Calculated properties

- Ca₃H₂I₄ (space group I4/mmm, No. 139), (100) surface, 13.4 Å film: DFT-r2SCAN E_surf 0.17 J/m^2
- GaAl (space group Aem2, No. 39), (100) surface, 13.7 Å film: r2SCAN+D3(BJ) (remark: doubtful: it includes the strain energy of another functional's geometry) E_surf 1.04 J/m^2
- KBiO3 (space group R-3c), (11-20) surface, 6.0 Å film: PET-OMat-S (machine-learned potential) E_surf 0.47 J/m^2
- W₄Cr (space group R3̄m, No. 166), (0001) surface, 9.0 Å film: r2SCAN+rVV10 (remark: doubtful: it includes the strain energy of another functional's geometry) E_surf 4.39 J/m^2
- Mg2PCl (space group P3m1), (11-20) surface, 11.9 Å film: TPSS (remark: doubtful: it includes the strain energy of another functional's geometry) E_surf 0.61 J/m^2
- YAgTe₂ (space group P4̄2₁m, No. 113), (100) surface, 6.9 Å film: PET-OMAD-S (machine-learned potential) E_surf 0.38 J/m^2
- magnesium germanium nitride (space group P3m1, No. 156), (112̄0) surface, 6.4 Å film: revPBE+D3(BJ) (remark: doubtful: it includes the strain energy of another functional's geometry) E_surf 1.70 J/m^2
- Hf₂Zr₂CN₃ (space group R3m, No. 160), (112̄0) surface, 4.8 Å film: DFT-PBEsol E_surf 3.27 J/m^2
- BaCd₂P₂ (space group P3̄m1, No. 164), (101̄1) surface, 3.4 Å film: RPBE (remark: doubtful: it includes the strain energy of another functional's geometry) E_surf 0.33 J/m^2
- orthorhombic rhodium germanide, (100) surface, 8.5 Å film: AM05 (remark: doubtful: it includes the strain energy of another functional's geometry) E_surf 2.26 J/m^2
- CdZnTe₂ (space group I4̄2d, No. 122), (110) surface, 4.5 Å film: DFT-PBEsol E_surf 0.26 J/m^2
- GaInAsBi (space group R3m, No. 160), (112̄0) surface, 4.5 Å film: DFT-PBE E_surf 0.28 J/m^2